Relaxed structures from a DFT study of La on Hf's site near the interface of amorphous HfO2 on amorphous InGaZn4O7

They can include metastable forms and reference structures, such as a clean host or a free molecule. Learned potentials proposed many of the starting structures, and made any amorphous part.

A periodic cell (Ga11Hf39In11LaO157Zn44, charge -1), relaxed in r2SCAN:
263
Lattice="11 0 0 0 11 0 0 0 26.5684" pbc="T T T"
O 4.387 8.619 0.169
O 10.954 7.113 0.564
O 2.949 6.481 0.684
In 1.441 2.514 0.85
O 6.779 8.959 0.909
O 9.715 9.49 0.865
Zn 7.342 7.097 1.111
Zn 0.155 10.773 1.057
O 6.175 5.541 1.327
Zn 5.909 1.783 1.425
O 1.29 4.476 1.488
Zn 2.853 8.359 1.475
O 1.855 9.955 1.508
O 5.171 10.972 1.527
In 7.992 10.499 1.592
O 10.847 1.563 2.03
Zn 4.43 6.015 1.977
Zn 3.325 0.06 2.142
Zn 10.163 7.927 2.173
O 7.797 1.43 2.328
O 2.619 1.856 2.469
Zn 5.536 9.129 2.492
O 5.405 3.229 2.58
O 8.902 4.12 2.672
Zn 6.927 4.358 2.696
Ga 9.294 2.356 2.782
O 8.425 7.256 2.777
O 4.244 7.794 2.89
Zn 1.477 5.181 3.224
O 3.457 5.411 3.613
O 0.116 6.511 3.643
O 7.044 9.949 3.57
Zn 0.985 1.84 3.709
In 3.734 3.207 3.728
O 10.258 9.183 3.895
O 3.989 10.587 3.999
In 9.044 5.715 4.111
Zn 5.79 0.243 4.356
O 1.721 3.523 4.437
O 9.96 1.881 4.518
Zn 8.212 8.709 4.465
O 7.094 4.883 4.616
Ga 3.615 7.038 4.613
O 2.191 8.358 4.555
Ga 0.404 7.965 4.749
Zn 10.145 10.944 4.722
O 5.03 2.059 5.019
O 1.266 0.295 5.072
Ga 2.738 10.035 5.154
Zn 6.366 3.361 5.458
O 8.274 7.204 5.655
O 5.05 7.378 5.713
O 10.049 4.969 5.848
Zn 1.049 4.701 5.904
Zn 9.564 3.077 6.103
Zn 6.53 6.144 6.089
O 8.885 10.381 6.087
O 2.387 6.107 6.238
O 6.012 10.846 6.354
Ga 1.184 1.365 6.616
O 0.092 7.942 6.552
O 7.77 2.425 6.71
Zn 5.361 8.992 6.728
Zn 4.683 1.298 6.755
O 5.343 4.503 6.85
Ga 7.688 0.505 6.921
O 0.468 3.012 6.9
O 3.297 9.492 6.866
In 9.463 6.593 7.309
O 2.854 1.132 7.357
Zn 10.217 9.575 7.361
Zn 3.715 5.314 7.459
Zn 1.991 7.68 7.532
O 0.071 0.332 7.664
O 7.62 5.541 7.935
O 6.342 8.359 8.325
In 6.58 3.663 8.395
Ga 2.664 10.472 8.444
O 5.231 2.027 8.479
O 7.692 0.295 8.732
Zn 0.638 3.897 8.696
O 10.685 5.583 8.697
O 9.394 8.399 8.721
O 2.602 4.161 8.845
O 3.488 6.922 8.815
O 1.424 9.121 8.785
Zn 3.314 2.375 9.19
Ga 0.226 0.942 9.409
Zn 4.631 8.382 9.447
In 6.733 6.475 9.576
O 4.182 10.27 9.579
Zn 5.709 0.596 9.676
O 10.63 2.611 9.742
O 2.033 0.798 9.777
In 7.696 9.379 9.762
O 5.341 4.905 9.971
In 10.938 8.96 10.302
O 10.083 10.905 10.349
Zn 8.288 1.388 10.394
O 7.38 3.148 10.375
In 3.291 5.519 10.413
Ga 10.264 5.923 10.431
O 8.42 6.133 10.847
O 6.058 8.006 10.833
O 4.095 2.097 11.001
O 0.529 7.108 11.034
O 6.914 0.02 11.091
Zn 5.588 3.367 11.326
O 8.923 8.903 11.449
In 3.264 0.02 11.525
Zn 8.418 4.287 11.645
Zn 10.818 2.629 11.708
O 10.415 4.547 11.668
O 1.536 9.773 11.833
O 2.292 4.593 12.027
O 3.693 6.907 12.039
Zn 2.061 7.963 12.142
Zn 9.376 10.669 12.215
O 9.096 1.654 12.274
Zn 2.776 2.661 12.436
Zn 8.226 7.447 12.484
Ga 5.139 7.959 12.547
O 4.681 9.737 12.51
O 1.102 1.675 12.714
Zn 6.318 10.815 12.928
Zn 0.627 5.464 12.975
O 5.19 4.042 13.096
O 3.811 0.938 13.43
O 6.508 7.043 13.388
O 8.173 4.151 13.571
Zn 3.505 5.089 13.573
Zn 1.017 10.819 13.607
O 1.337 7.158 13.736
O 6.566 1.634 13.766
Ga 8.275 2.317 13.843
O 9.387 6.819 13.879
O 10.116 9.986 13.857
Zn 6.463 5.113 13.987
Zn 10.703 8.147 14.276
O 7.091 9.624 14.301
O 3.066 3.241 14.362
O 10.877 4.607 14.558
Zn 4.097 10.286 14.579
Hf 4.829 2.269 14.68
O 4.522 8.22 14.7
O 2.251 9.662 14.718
La 0.958 2.697 15.121
O 9.318 1.597 15.184
Hf 9.239 5.394 15.316
O 3.129 5.814 15.347
Hf 2.548 7.761 15.358
Hf 8.704 10.356 15.37
O 0.864 0.548 15.455
Hf 6.465 7.881 15.501
O 7.194 5.938 15.624
O 4.742 0.714 16.031
O 5.219 3.818 16.006
O 0.589 8.08 16.122
O 8.428 8.382 16.111
O 8.254 3.842 16.285
O 7.501 0.533 16.521
O 10.107 10.077 16.747
Hf 1.248 10.243 16.851
Hf 3.52 4.762 17.042
O 5.297 6.539 17.041
O 5.847 9.1 17.018
O 2.069 3.421 17.078
O 9.8 6.086 17.142
Hf 8.726 2.099 17.221
O 2.874 8.761 17.159
Hf 6.629 4.727 17.396
Hf 10.028 8.076 17.458
Hf 5.82 0.077 17.659
O 1.839 0.742 18.009
O 10.352 3.577 18.04
Hf 4.421 7.925 18.203
O 7.231 2.858 18.326
O 10.111 1.128 18.367
O 2.967 6.211 18.376
O 4.896 4.251 18.518
Hf 0.945 2.376 18.623
O 0.293 9.384 18.665
O 7.693 5.832 18.776
O 8.723 8.655 18.946
O 7.476 0.262 18.997
O 4.682 9.89 18.956
O 5.083 1.489 19.23
Hf 9.592 5.128 19.197
O 0.281 6.821 19.383
Hf 9.359 10.61 19.547
O 2.263 3.746 19.571
O 5.613 7.419 19.838
Hf 4.195 3.229 20.111
Hf 1.847 5.666 20.15
Hf 7.195 1.958 20.299
O 8.658 3.593 20.341
Hf 7.641 7.661 20.309
Hf 1.042 8.751 20.385
O 2.366 10.312 20.544
O 0.584 1.954 20.588
Hf 4.341 10.946 20.575
O 2.737 7.59 20.659
O 10.906 4.664 20.79
O 8.946 1.074 20.88
O 8.963 6.384 20.972
O 5.914 3.389 21.141
O 10.855 10.319 21.068
O 3.338 1.637 21.224
O 3.666 5.115 21.243
O 8.323 9.493 21.31
O 6.156 0.5 21.442
Hf 9.96 2.71 21.607
Hf 4.675 7.307 21.674
Hf 1.576 0.688 21.859
O 4.697 9.413 21.891
O 10.946 7.971 22.092
O 6.687 7.95 22.176
O 1.412 5.928 22.341
Hf 10.22 5.872 22.486
O 7.902 2.529 22.697
O 5.77 5.854 22.702
Hf 6.573 10.008 22.714
Hf 9.851 9.855 22.845
O 10.833 1.12 22.986
O 1.774 3.276 22.994
Hf 6.557 4.037 22.997
O 1.673 9.713 23.015
O 10.318 3.91 23.236
Hf 2.996 4.7 23.17
O 3.573 7.261 23.388
O 8.293 5.458 23.473
Hf 1.542 7.71 23.47
O 8.259 10.861 23.586
O 4.639 3.466 23.653
O 2.342 0.997 23.811
O 8.822 8.243 23.797
Hf 7.1 7.05 24.108
O 5.717 0.581 24.253
Hf 0.555 2.464 24.486
O 10.973 6.702 24.502
O 6.037 8.865 24.524
Hf 7.766 1.488 24.676
O 10.784 9.645 24.727
Hf 4.054 1.873 24.864
Zn 9.146 4.122 24.925
O 2.483 5.657 24.899
O 7.179 3.554 24.998
Hf 1.831 10.421 25.015
O 9.547 2.08 25.138
O 5.592 6.107 25.293
O 2.146 8.402 25.299
Hf 3.912 7.166 25.498
O 2.398 2.895 25.612
Hf 9.848 8.079 25.643
O 3.655 0.011 25.778
O 10.992 4.088 25.772
O 8.193 6.972 25.924
O 0.81 0.864 26.067
Hf 5.556 10.175 26.067
O 7.279 0.386 26.34
Zn 5.896 4.386 26.279
O 5.098 2.592 26.392
Hf 1.093 5.64 26.415

A periodic cell (Ga11Hf39In11LaO157Zn44, charge +1), relaxed in r2SCAN:
263
Lattice="11 0 0 0 11 0 0 0 26.5684" pbc="T T T"
O 4.377 8.635 0.175
O 10.941 7.127 0.566
O 2.945 6.489 0.686
In 1.444 2.518 0.87
O 6.756 8.964 0.931
O 9.704 9.501 0.865
Zn 7.337 7.109 1.132
Zn 0.151 10.78 1.063
O 6.175 5.55 1.333
Zn 5.914 1.796 1.444
O 1.289 4.481 1.498
Zn 2.853 8.366 1.501
O 1.859 9.966 1.49
O 5.177 10.987 1.529
In 7.984 10.502 1.608
O 10.846 1.565 2.032
Zn 4.421 6.01 1.988
Zn 3.325 0.065 2.144
Zn 10.156 7.93 2.187
O 7.79 1.44 2.322
O 2.625 1.857 2.479
Zn 5.528 9.135 2.532
O 5.392 3.253 2.572
O 8.895 4.123 2.678
Zn 6.925 4.366 2.71
Ga 9.292 2.358 2.788
O 8.417 7.258 2.788
O 4.241 7.788 2.898
Zn 1.47 5.171 3.244
O 3.455 5.405 3.622
O 0.11 6.503 3.643
O 7.05 9.95 3.581
Zn 0.985 1.835 3.72
In 3.732 3.209 3.747
O 10.265 9.171 3.895
O 4.005 10.562 3.983
In 9.047 5.713 4.123
Zn 5.794 0.244 4.367
O 1.719 3.516 4.449
O 9.959 1.871 4.52
Zn 8.217 8.713 4.5
O 7.092 4.874 4.627
Ga 3.621 7.023 4.63
O 2.198 8.342 4.565
Zn 10.16 10.934 4.714
Ga 0.41 7.951 4.751
O 5.039 2.055 5.017
O 1.278 0.285 5.07
Ga 2.753 10.024 5.148
Zn 6.38 3.349 5.477
O 8.274 7.187 5.671
O 5.065 7.365 5.718
Zn 1.052 4.685 5.927
O 10.054 4.954 5.856
Zn 9.572 3.063 6.111
Zn 6.534 6.127 6.109
O 8.889 10.354 6.069
O 2.401 6.086 6.254
O 6.017 10.842 6.36
Ga 1.189 1.349 6.619
O 0.094 7.911 6.552
O 7.776 2.409 6.719
Zn 5.387 8.98 6.727
Zn 4.691 1.301 6.761
Ga 7.702 0.489 6.906
O 0.471 2.993 6.918
O 5.35 4.481 6.872
O 3.332 9.484 6.854
In 9.473 6.557 7.323
Zn 10.226 9.551 7.337
O 2.864 1.12 7.353
Zn 3.715 5.28 7.486
Zn 2.005 7.653 7.52
O 0.074 0.308 7.659
O 7.622 5.514 7.955
O 6.369 8.334 8.334
In 6.591 3.636 8.412
Ga 2.69 10.456 8.421
O 5.226 2.009 8.508
O 7.702 0.267 8.715
Zn 0.631 3.857 8.722
O 10.672 5.537 8.727
O 9.413 8.375 8.712
O 1.451 9.102 8.749
O 3.498 6.894 8.833
O 2.599 4.142 8.881
Zn 3.318 2.359 9.209
Ga 0.24 0.892 9.41
Zn 4.653 8.348 9.419
Zn 5.782 0.535 9.615
In 6.749 6.435 9.605
O 4.214 10.244 9.566
O 2.054 0.776 9.77
O 10.631 2.554 9.775
In 7.737 9.344 9.755
O 5.341 4.879 10.02
In 10.961 8.905 10.253
O 10.075 10.856 10.336
Zn 8.341 1.359 10.385
O 7.387 3.101 10.394
In 3.279 5.518 10.441
Ga 10.298 5.884 10.472
O 6.051 7.968 10.841
O 8.44 6.084 10.88
O 4.075 2.07 11.045
O 0.58 7.076 11.017
O 6.968 10.988 11.073
Zn 5.589 3.334 11.34
O 8.945 8.838 11.46
In 3.324 10.969 11.475
Zn 8.439 4.229 11.65
Zn 10.823 2.558 11.736
O 10.442 4.488 11.695
O 1.521 9.758 11.692
O 2.326 4.525 12.055
O 3.687 6.887 12.121
Zn 2.026 7.953 12.246
Zn 9.394 10.602 12.21
O 9.115 1.586 12.313
Zn 2.776 2.599 12.473
Zn 8.254 7.384 12.501
Ga 5.162 7.942 12.54
O 4.786 9.758 12.515
O 1.091 1.61 12.781
Zn 6.444 10.794 12.918
Zn 0.644 5.293 13.048
O 5.213 3.99 13.144
O 6.517 7.03 13.421
O 3.779 0.906 13.45
Zn 1.088 10.667 13.47
O 8.195 4.1 13.582
Zn 3.538 5.064 13.564
O 6.604 1.6 13.803
O 1.258 6.999 13.772
Ga 8.328 2.273 13.885
O 9.391 6.716 13.915
O 10.172 9.94 13.862
Zn 6.506 5.096 13.986
O 2.447 9.336 14.073
Zn 10.673 8.075 14.295
O 7.168 9.598 14.304
O 3.046 3.169 14.38
Zn 4.147 10.242 14.522
O 10.894 4.371 14.605
Hf 4.871 2.272 14.695
O 4.583 8.262 14.764
O 9.418 1.543 15.223
La 0.975 2.447 15.213
O 1.277 0.183 15.325
Hf 9.281 5.279 15.331
O 3.189 5.827 15.317
Hf 2.544 7.74 15.291
Hf 8.763 10.351 15.379
Hf 6.539 7.871 15.521
O 7.238 5.911 15.643
O 4.75 0.647 15.975
O 5.185 3.789 16.035
O 0.644 8.146 16.117
O 8.489 8.388 16.125
O 8.216 3.769 16.269
O 7.499 0.535 16.482
O 10.159 10.108 16.776
O 5.32 6.561 17.026
O 2.914 8.9 17.02
Hf 1.272 10.229 17.043
O 1.991 3.529 17.061
Hf 3.493 4.807 17.057
O 9.819 6.085 17.122
O 5.918 9.102 17.052
Hf 8.677 2.062 17.277
Hf 6.624 4.741 17.398
Hf 10.062 8.06 17.481
Hf 5.824 0.078 17.641
O 1.771 0.925 17.892
O 10.289 3.614 18.072
Hf 4.436 7.959 18.166
O 2.956 6.319 18.335
O 10.112 1.152 18.401
O 7.217 2.911 18.363
O 4.872 4.305 18.52
Hf 0.883 2.507 18.666
O 0.297 9.389 18.734
O 7.68 5.87 18.768
O 8.731 8.676 18.933
O 4.636 9.934 18.921
O 7.495 0.339 18.953
O 5.071 1.527 19.215
Hf 9.563 5.174 19.228
O 0.237 6.84 19.355
O 2.255 3.83 19.552
Hf 9.341 10.629 19.579
O 5.584 7.474 19.818
Hf 4.184 3.277 20.113
Hf 1.809 5.725 20.168
Hf 7.176 2.005 20.316
Hf 7.623 7.703 20.303
O 8.632 3.643 20.383
Hf 1.04 8.809 20.478
O 2.336 10.389 20.509
O 0.567 2.013 20.609
Hf 4.325 10.993 20.557
O 2.703 7.628 20.689
O 10.893 4.704 20.799
O 8.921 1.111 20.892
O 8.931 6.424 20.993
O 10.834 10.378 21.101
O 3.324 1.687 21.209
O 5.89 3.425 21.151
O 3.647 5.157 21.244
O 8.306 9.529 21.289
O 6.141 0.529 21.424
Hf 9.93 2.742 21.638
Hf 4.66 7.341 21.674
Hf 1.564 0.746 21.874
O 4.67 9.454 21.874
O 10.922 7.997 22.109
O 6.665 7.995 22.169
O 1.39 5.952 22.344
Hf 10.193 5.91 22.513
O 7.88 2.559 22.712
O 5.776 5.891 22.685
Hf 6.54 10.044 22.715
Hf 9.835 9.881 22.871
O 10.825 1.159 23.01
O 1.76 3.294 23.008
Hf 6.536 4.072 23.006
O 1.666 9.725 22.984
Hf 2.978 4.732 23.174
O 10.305 3.946 23.253
O 3.565 7.269 23.388
O 8.276 5.476 23.505
Hf 1.53 7.726 23.49
O 8.239 10.889 23.581
O 4.624 3.505 23.664
O 2.359 1.011 23.804
O 8.805 8.27 23.799
Hf 7.08 7.09 24.114
O 5.706 0.611 24.245
Hf 0.546 2.496 24.511
O 10.949 6.726 24.502
O 6.014 8.892 24.52
Hf 7.736 1.497 24.693
O 10.786 9.658 24.725
Hf 4.045 1.898 24.866
Zn 9.127 4.136 24.935
O 2.451 5.688 24.897
O 7.167 3.572 25.013
Hf 1.83 10.446 25.012
O 9.523 2.119 25.148
O 5.582 6.121 25.286
O 2.15 8.432 25.297
Hf 3.899 7.18 25.508
O 2.398 2.913 25.628
Hf 9.834 8.102 25.66
O 3.649 0.042 25.787
O 10.977 4.108 25.781
O 8.166 7.013 25.931
O 0.798 0.884 26.058
Hf 5.54 10.19 26.081
O 7.28 0.375 26.336
Zn 5.897 4.414 26.294
O 5.13 2.606 26.393
Hf 1.085 5.65 26.44

A periodic cell (Ga11Hf39In11LaO157Zn44, charge +2, net moment 1 μB), relaxed in r2SCAN:
263
Lattice="11 0 0 0 11 0 0 0 26.5684" pbc="T T T"
O 4.388 8.632 0.153
O 10.94 7.126 0.575
O 2.947 6.492 0.688
In 1.411 2.542 0.868
O 6.748 8.976 0.947
O 9.7 9.497 0.879
Zn 7.337 7.128 1.147
Zn 0.114 10.805 1.055
O 6.165 5.577 1.342
O 1.883 10.005 1.274
O 5.175 0.012 1.507
Zn 5.927 1.801 1.459
O 1.282 4.5 1.504
Zn 2.856 8.388 1.479
In 7.983 10.495 1.633
O 10.818 1.574 2.027
Zn 4.411 6.022 2.003
Zn 3.312 0.087 2.09
Zn 10.146 7.925 2.199
O 7.77 1.444 2.327
O 2.597 1.863 2.469
O 5.345 3.278 2.518
Zn 5.514 9.147 2.544
O 8.866 4.133 2.68
Zn 6.894 4.375 2.72
Ga 9.268 2.372 2.794
O 8.405 7.272 2.803
O 4.21 7.809 2.888
Zn 1.456 5.19 3.25
O 3.443 5.418 3.629
O 0.091 6.514 3.647
O 7.03 9.96 3.592
Zn 0.963 1.852 3.715
In 3.709 3.216 3.736
O 10.257 9.189 3.894
O 3.978 10.579 3.939
In 9.02 5.722 4.131
Zn 5.767 0.254 4.364
O 1.701 3.528 4.447
O 9.943 1.883 4.519
Zn 8.201 8.727 4.516
O 7.06 4.887 4.626
Ga 3.598 7.042 4.63
O 2.175 8.362 4.552
Zn 10.146 10.948 4.717
Ga 0.39 7.962 4.755
O 5.027 2.074 4.998
O 1.268 0.304 5.06
Ga 2.741 10.043 5.126
Zn 6.363 3.366 5.494
O 8.247 7.196 5.682
O 5.042 7.387 5.715
Zn 1.029 4.701 5.922
O 10.031 4.966 5.86
Zn 9.555 3.074 6.113
Zn 6.506 6.147 6.112
O 8.87 10.364 6.066
O 2.38 6.102 6.251
O 6.001 10.859 6.359
Ga 1.179 1.369 6.607
O 0.071 7.916 6.552
O 7.761 2.424 6.721
Zn 5.37 8.995 6.733
Zn 4.681 1.324 6.75
O 3.326 9.517 6.831
Ga 7.688 0.505 6.901
O 0.457 3.009 6.916
O 5.333 4.498 6.882
O 2.853 1.15 7.348
In 9.445 6.568 7.329
Zn 10.213 9.561 7.326
Zn 3.695 5.297 7.479
Zn 1.977 7.658 7.517
O 0.061 0.323 7.642
O 7.597 5.54 7.99
In 6.578 3.663 8.422
O 6.346 8.346 8.352
Ga 2.676 10.473 8.395
O 5.225 2.027 8.498
O 7.7 0.279 8.713
Zn 0.612 3.87 8.716
O 10.655 5.551 8.728
O 9.402 8.391 8.708
O 1.441 9.118 8.729
O 3.479 6.906 8.838
O 2.58 4.154 8.889
Zn 3.314 2.372 9.184
Ga 0.217 0.908 9.389
Zn 4.625 8.364 9.429
O 4.202 10.266 9.545
Zn 5.778 0.546 9.596
In 6.721 6.463 9.644
In 7.723 9.352 9.746
O 2.031 0.79 9.756
O 10.592 2.565 9.76
O 5.33 4.89 10.047
In 10.957 8.917 10.232
O 10.088 10.859 10.343
Zn 8.331 1.379 10.368
O 7.371 3.112 10.406
In 3.277 5.525 10.436
Ga 10.277 5.891 10.47
O 8.424 6.093 10.897
O 5.998 8.013 10.874
O 4.063 2.073 11.034
O 0.555 7.088 11.016
O 6.957 10.997 11.071
Zn 5.576 3.333 11.349
O 8.926 8.838 11.449
In 3.297 10.984 11.426
Zn 8.431 4.235 11.649
Zn 10.799 2.575 11.716
O 10.438 4.504 11.702
O 1.568 9.719 11.689
O 2.323 4.555 12.077
O 3.692 6.884 12.138
Zn 2.01 7.908 12.182
Zn 9.331 10.601 12.186
O 9.11 1.587 12.306
Zn 2.731 2.638 12.391
Zn 8.277 7.389 12.52
Ga 5.136 7.979 12.597
O 4.72 9.83 12.574
O 1.08 1.629 12.753
Zn 6.444 10.793 12.91
Zn 0.623 5.316 13.07
O 5.225 3.996 13.17
O 6.535 7.041 13.417
Zn 0.985 10.703 13.358
O 3.787 0.948 13.455
Zn 3.562 5.078 13.548
O 8.219 4.101 13.59
O 6.626 1.593 13.812
O 1.304 7.034 13.768
O 10.15 9.943 13.836
Ga 8.349 2.273 13.883
O 9.44 6.707 13.922
Zn 6.539 5.116 13.966
O 2.381 9.444 14.233
O 3.076 3.032 14.34
Zn 10.7 8.095 14.303
O 7.144 9.596 14.3
O 10.932 4.352 14.634
Zn 4.153 10.253 14.629
Hf 4.936 2.297 14.73
O 4.558 8.203 14.709
O 9.437 1.535 15.221
La 0.965 2.394 15.209
O 1.405 0.095 15.262
Hf 9.305 5.268 15.34
O 3.16 5.75 15.329
Hf 2.561 7.675 15.321
Hf 8.75 10.34 15.366
Hf 6.521 7.85 15.513
O 7.258 5.908 15.646
O 4.769 0.657 15.991
O 5.186 3.794 16.058
O 0.663 8.086 16.133
O 8.476 8.39 16.124
O 8.225 3.763 16.273
O 7.513 0.524 16.491
O 10.212 10.09 16.697
O 1.987 3.49 17.02
O 5.329 6.555 17.02
O 2.934 8.858 17.032
O 5.893 9.098 17.025
Hf 1.294 10.171 17.033
Hf 3.481 4.771 17.101
O 9.826 6.08 17.139
Hf 8.684 2.054 17.282
Hf 6.636 4.74 17.407
Hf 10.043 8.062 17.462
Hf 5.835 0.068 17.657
O 1.726 0.908 17.82
O 10.298 3.599 18.073
Hf 4.456 7.941 18.181
O 2.962 6.311 18.336
O 10.1 1.131 18.405
O 7.223 2.898 18.365
O 4.89 4.295 18.538
Hf 0.883 2.482 18.657
O 0.287 9.391 18.717
O 7.693 5.861 18.784
O 8.737 8.668 18.934
O 4.654 9.915 18.93
O 7.496 0.321 18.968
O 5.069 1.51 19.218
Hf 9.577 5.156 19.24
O 0.269 6.852 19.393
O 2.281 3.816 19.505
Hf 9.345 10.618 19.604
O 5.607 7.455 19.823
Hf 4.192 3.255 20.124
Hf 1.827 5.703 20.18
Hf 7.19 1.993 20.316
Hf 7.643 7.678 20.31
O 8.65 3.626 20.384
Hf 1.039 8.771 20.454
O 2.346 10.358 20.512
O 0.59 1.988 20.605
Hf 4.335 10.972 20.568
O 2.72 7.613 20.695
O 10.923 4.684 20.791
O 8.929 1.102 20.909
O 8.948 6.398 21.017
O 10.853 10.354 21.107
O 3.335 1.662 21.227
O 5.906 3.409 21.154
O 3.658 5.133 21.241
O 8.323 9.514 21.295
O 6.154 0.519 21.426
Hf 9.957 2.728 21.638
Hf 4.678 7.334 21.676
Hf 1.573 0.708 21.885
O 4.689 9.439 21.884
O 10.948 7.986 22.111
O 6.685 7.981 22.167
O 1.406 5.939 22.351
Hf 10.223 5.901 22.534
O 7.903 2.559 22.734
O 5.802 5.879 22.675
Hf 6.575 10.027 22.703
Hf 9.872 9.848 22.886
O 10.84 1.163 23.009
O 1.807 3.284 23.028
Hf 6.544 4.057 23
O 1.664 9.729 23.028
O 10.342 3.94 23.246
Hf 3.007 4.736 23.183
O 3.584 7.25 23.391
Hf 1.555 7.724 23.491
O 8.289 5.426 23.562
O 8.27 10.862 23.586
O 4.647 3.495 23.662
O 2.359 0.992 23.831
O 8.844 8.225 23.782
Hf 7.099 7.084 24.117
O 5.737 0.619 24.239
Hf 0.585 2.485 24.508
O 10.972 6.715 24.51
O 6.061 8.893 24.513
Hf 7.747 1.458 24.692
Hf 4.039 1.873 24.82
O 10.784 9.66 24.758
Zn 9.149 4.108 24.919
O 2.474 5.667 24.907
O 7.153 3.53 25.045
O 9.526 2.151 25.145
Hf 1.843 10.428 25.092
O 5.597 6.11 25.273
O 2.153 8.4 25.306
Hf 3.91 7.164 25.515
O 2.459 2.887 25.659
Hf 9.842 8.094 25.676
O 3.688 0.048 25.776
O 0.022 4.089 25.778
O 8.163 7.029 25.938
O 0.782 0.91 26.047
Hf 5.571 10.176 26.087
O 7.317 0.353 26.335
Zn 5.925 4.455 26.315
O 5.223 2.623 26.362
Hf 1.097 5.663 26.442
